First-principles data

Within RPBE ΔSCF on r²SCAN+rVV10 geometries, a surface Ru atom (bonded to 9 Ru, and to O of the adsorbate; level with the adsorbate-free surface's top heavy atom) beside intact adsorbed SiMe3(OH) on adsorbate-free Ru (0001) facet (coverage = 0.99/nm2) (remark: its lab check passed, but had no case like this) is found to have an EB(Ru 3d5/2) (EF = 0, calibrated to one experimental line) of 279.82 eV and an EB(Ru 3d5/2) − EB(substrate Ru 3d5/2) of -0.17 eV.